At the ωB97X-D3(BJ) level, gaseous SnH2Me2⁺ (doublet, cation of: dihydridodimethyltin) shows a Sn(center)–H(ligand) distance of 1.687 Å, a minimum Sn–C distance between central atom and ligand of 2.101 Å, a longest center-to-ligand Sn–C distance of 2.526 Å, a carbon–tin–carbon angle of 98 degrees, a C-Sn-H bond angle (min.) of 95 degrees and a ∠(C–Sn–H)_max of 120 degrees.
According to CCSD(T)//ωB97X-D3(BJ), gas-phase negative ion formation via e⁻ + InF(OH) → In(OH) + F⁻ (remark: not checked against measurements) has a thermodynamic threshold (T = 0 K) of -0.55 eV.
At the rev-vdW-DF2 level, the band of the O-H stretch of weakly hydrogen-bonded OH bonded to Si (the lower in wavenumber of 2 such; one mode per cell) at the reacting site before the step O-HfCl3* + N2H4 → O-HfCl2(NHNH2)* + HCl (earlier: HfCl4 binds at O-H and loses Cl as HCl) on low-cristobalite SiO2(101) (single-silanol coverage: 4.9 nm⁻²) (cell covering 1.6 square nanometres) (remark: such values missed their lab check in r2SCAN+rVV10) shows a ν̃_harm of 3487 cm^-1.
At the HSE06 level, a vacancy of Zn in wurtzite ZnO in P63mc (charge -1, spin 1/2, about Cs symmetry, nucleus: O with 3 Zn at 2.00 to 2.01 Å, with the most spin) shows an isotropic part of the ¹⁷O hyperfine tensor of -55.5 MHz, a uniaxial hyperfine constant b of the oxygen-17 nucleus (A∥ = a + 2b) of -125 MHz, a ¹⁷O quadrupole coupling constant of -13.0 MHz, an asymmetry parameter of the electric-field-gradient (EFG) tensor of 0.00, a net unpaired spin inside the atomic Voronoi polyhedron of 0.850 electrons and a spin-up minus spin-down s occupation in the atom's PAW sphere of 0.013 electrons.
According to r²SCAN+rVV10, a free-standing (111) film of 5 cation layers cut from monoclinic (P21/c) ZrO2 (bare) (remark: not checked against measurements) has a distance between cation planes 1 and 2, counting inward from the surface (average of top and bottom faces) of 2.832 Å and a distance between cation planes 2 and 3, counting inward from the surface (average of top and bottom faces) of 2.846 Å.
At the ωB97M-V//PBE0-D3(BJ) level, the gas-phase reaction SeH(SiH3) → Se + SiH4 (remark: not checked against measurements) shows an enthalpy of reaction at 298 K of 241.7 kJ/mol, a G(products) − G(reactants) at 298 K and 1 bar of 213 kJ/mol, a G(products) − G(reactants) at 500 K and 1 bar of 194 kJ/mol and a G(products) − G(reactants) at 700 K and 1 bar of 176 kJ/mol.
At the r²SCAN+rVV10 level, a Pca2_1 HfO2 (001) slab in vacuum (8 cation layers) (c-axis polarization, 1×2 surface periodicity, positive face gaining and negative face losing 1 O²⁻ per 52 Å²) (remark: not checked against measurements; the k-mesh can miss a band edge) shows an ionization potential of the positively poled surface of 7.35 eV, an ionization potential of the negatively polarized surface of 7.36 eV, an EA of the positively polarized surface of 3.38 eV, an EA of the negatively polarized surface of 3.38 eV and a calculated band gap Eg (counting any surface states) of 4.0 eV.
According to r2SCAN, the bcc W(001) / 14.9 O atoms per nm² / bcc W(001) junction (listed from the bottom up, close-packed rows parallel) (remark: an idealized interface) has an oxygen net Bader charge per unit area of -18.2 e/nm².
According to transition-state theory on r²SCAN+rVV10, the reaction C (adatom) + Si (top layer) → C (top layer) + Si (adatom) (an adatom's exchange into the top layer) on clean (2×1)-reconstructed Si0.5Ge0.5(001) under −2.0% epitaxial strain, matched to Si (cell cross-section 2.36 nm² parallel to the surface) (remark: not checked against measurements; one random arrangement of the alloy) has a log10(k/s⁻¹) at 400 °C of 5.1, a log10(k/s⁻¹) at 600 °C of 7.0, a log10(k/s⁻¹) at 800 °C of 8.1 and a log10(k/s⁻¹) at 1000 °C of 8.9.
At the harmonic transition-state theory on optB88-vdW//rev-vdW-DF2 level, the reaction Rh(CH2CHCH2)3* + H* → Rh(CH2CHCH2)2* + CH3CHCH2* on the Al/Rh-terminated RhAl(110) surface (remark: the same calculation in rev-vdW-DF2 missed its lab check on barriers; the saddle is only one stage's, and another may be higher; DFT didn't follow the whole path) shows a log10 of the forward rate constant in s⁻¹ at 200 °C, per site at unit coverages of 5.5, a log10 of the forward rate constant in s⁻¹ at 300 °C, per site at unit coverages of 6.9, a log10 of the forward rate constant in s⁻¹ at 400 °C, per site at unit coverages of 7.9 and a base-10 logarithm of the per-site reverse rate constant in s⁻¹ at 300 °C and unit coverages of -11.4.
At the r2SCAN level, an O vacancy near the interface of SiO2 on the (0001) and (000-1) faces of 4H-SiC (3.1 Å into the amorphous SiO2 from interface 1, the Si face, (0001), of 4H-SiC against SiO2, total charge 0, reaction: Si-Si + H2O → Si-OH + H-Si) (remark: one path at one site in one model; a route with other bond changes is lower; more than one step, with one saddle converged; not checked against measurements) shows a forward energy barrier of 3.03 eV and an activation energy for the reverse reaction, Ea,r of 3.92 eV.
According to r²SCAN+rVV10, a lone Pt atom on free-standing trigonal-prismatic (1H) monolayer MoS2 with two O replacing the stacked S pair of one column (remark: this method missed its lab check) has an energy of the transition state for crossing the sheet, with the free atom as zero of 0.94 eV, a formation energy of the pass-through transition state, referenced to bulk Pt of 7.05 eV and an energy change from an adatom on the pristine sheet to the transition state for crossing the sheet of 4.05 eV.
According to r²SCAN ΔSCF on r²SCAN+rVV10 geometries, a C atom (bonded to 3 H and C; one of 3 alike) of intact adsorbed AlEt3 on β-Si3N4(0001) surface with 6.0 NH2 and 6.0 NH groups per nm² (surface concentration Γ = 0.67 nm⁻²) (remark: not checked against measurements) has a carbon 1s core-electron binding energy shift (ΔCEBE) relative to the C site bonded to 3 H and one C in gaseous Al(C2H5)3 of -2.07 eV, an initial-state part of the C 1s shift (relative to C bonded to 3 H and C in gaseous AlEt3) of -1.11 eV and a final-state (screening) part of the C 1s shift (relative to C bonded to 3 H and C in gaseous AlEt3) of -0.96 eV.
At the a collision-limit estimate on PBE0-D3(BJ) level, the gas-phase reaction GaMe2(OEt) → GaMe2 + OEt (remark: not checked against measurements) shows a log₁₀ of the upper-bound high-pressure-limit rate coefficient in s⁻¹ at 200 °C of -22.1, a log₁₀ of the upper-bound high-pressure-limit rate coefficient in s⁻¹ at 300 °C of -14.8 and a log₁₀ of the upper-bound high-pressure-limit rate coefficient in s⁻¹ at 400 °C of -9.7.
According to transition-state theory on rev-vdW-DF2//r²SCAN+rVV10, the reaction OH* + EtOH → OEt* + H2O (EtOH = ethanol) on a-TiO2 (4.1 OH/nm²) (1.46 nm² supercell, gas pressure 10 Pa) (remark: this method missed its lab check on sticking probabilities; a lower path may exist; one patch of a glass that a learned potential made; the saddle may be that of another motion) has a log10 of the net turnover frequency in s⁻¹ at 150 °C, neglecting competing reactions of 3.8, a log10 of the net turnover frequency in s⁻¹ at 250 °C, neglecting competing reactions of 3.8, a log10 of the net turnover frequency in s⁻¹ at 350 °C, neglecting competing reactions of 3.7 and a log10 of the net turnover frequency in s⁻¹ at 450 °C, neglecting competing reactions of 3.6.
At the LDA level, wurtzite GaN with 8.33% Lu on the cation sublattice ((0001)-oriented film at 0% biaxial strain, single Ga44Lu4N48 special quasirandom structure, monodomain) (remark: not checked against measurements) shows a stiffness matrix element C11 of 332 GPa, a stiffness matrix element C12 of 139 GPa, a stiffness matrix element C13 of 113 GPa, a stiffness matrix element C33 of 346 GPa and a stiffness matrix element C44 of 87 GPa.